DFT-HSE06 gives CSi7 in I-42m a calculated band gap of 0.98 eV.
DFT-PBEsol predicts that Al3V2 in C2/m has a lowest optical phonon at the zone centre (negative if imaginary) of 190.9 cm⁻¹, an electron-phonon coupling constant λ of 0.216 and an electrons' mean free path at 300 K of 10.79 nm.
revM06 gives BiLiO2 in C2/c a calculated smallest direct gap of 4.559 eV.
DFT-HSE06 predicts that NaO2F2 in C2/m has a volume of 13.0 Å³/atom.